Simulation summary

According to r2SCAN+rVV10, GaSn2Bi (space group Fm-3m) has a crystallographic density Dx of 8.17 g cm⁻³, an energy relative to competing phases of 244 meV per atom, an E_coh of 2.88 eV atom⁻¹ and a DOS at the Fermi level of 0.63 per eV per atom. According to r²SCAN, NdBi2O4Cl (space group P4/mmm) has a crystallographic density Dx of 7.84 g cm⁻³ and an energy relative to competing phases of -60 meV per atom. At the r²SCAN level, Mg2Pd5Al (space group Pbam) shows a crystallographic density Dx of 8.48 g cm⁻³, an energy relative to competing phases of -45 meV per atom, an E_coh of 4.20 eV atom⁻¹ and a DOS at the Fermi level of 0.20 per eV per atom. According to r2SCAN+rVV10, Ga4GeSb2Se (space group I-4) has a crystallographic density Dx of 5.41 g cm⁻³, an energy relative to competing phases of 17 meV per atom and an E_coh of 3.32 eV atom⁻¹. According to r²SCAN, ordered CdTe0.8S0.2 (space group I-4) has a crystallographic density Dx of 5.57 g cm⁻³, an energy relative to competing phases of 13 meV per atom and an E_coh of 2.34 eV atom⁻¹. According to r2SCAN+rVV10, Na2MgTe2 (space group Ibam) has a crystallographic density Dx of 3.53 g cm⁻³, an energy relative to competing phases of 15 meV per atom and an E_coh of 2.89 eV atom⁻¹. At the r2SCAN+rVV10 level, Cs2SiS3 (space group C2/m) shows a crystallographic density Dx of 3.32 g cm⁻³, an energy relative to competing phases of -45 meV per atom and an E_coh of 3.96 eV atom⁻¹. At the r2SCAN+U level, PdNb2O6 (space group C2/c) shows a crystallographic density Dx of 4.65 g cm⁻³ and an energy relative to competing phases of 178 meV per atom. At the r2SCAN+U level, GeV3O9 (space group P4/ncc) shows a crystallographic density Dx of 3.37 g cm⁻³ and an energy relative to competing phases of 35 meV per atom. According to r2SCAN+rVV10, Ga4Te (space group I4/m) has a crystallographic density Dx of 6.43 g cm⁻³, an energy relative to competing phases of 335 meV per atom, an E_coh of 2.76 eV atom⁻¹ and a DOS at the Fermi level of 0.37 per eV per atom. At the r²SCAN level, FeIr2 (space group Immm) shows a crystallographic density Dx of 17.97 g cm⁻³, an energy relative to competing phases of 97 meV per atom, an E_coh of 6.35 eV atom⁻¹ and a DOS at the Fermi level of 0.95 per eV per atom. At the r²SCAN level, Ta2WRe (space group Fm-3m) shows a crystallographic density Dx of 18.45 g cm⁻³, an energy relative to competing phases of 16 meV per atom, an E_coh of 8.17 eV atom⁻¹ and a DOS at the Fermi level of 0.42 per eV per atom. According to r²SCAN, Y5Cu2Bi (space group I4/mcm) has a crystallographic density Dx of 6.26 g cm⁻³, an energy relative to competing phases of 2 meV per atom, an E_coh of 4.25 eV atom⁻¹ and a DOS at the Fermi level of 0.95 per eV per atom. At the r²SCAN level, SrIrIn4 (space group Pmma) shows a crystallographic density Dx of 8.45 g cm⁻³, an energy relative to competing phases of -23 meV per atom, an E_coh of 3.56 eV atom⁻¹ and a DOS at the Fermi level of 0.23 per eV per atom. According to vdW-DF3-opt2, BiInS4 (space group P2/m) has a crystallographic density Dx of 5.09 g cm⁻³, an energy relative to competing phases of 144 meV per atom and a DOS at the Fermi level of 0.08 per eV per atom. According to r²SCAN, Li2Ba2In (space group P4/mbm) has a crystallographic density Dx of 3.94 g cm⁻³, an energy relative to competing phases of 113 meV per atom, an E_coh of 2.09 eV atom⁻¹ and a DOS at the Fermi level of 0.88 per eV per atom.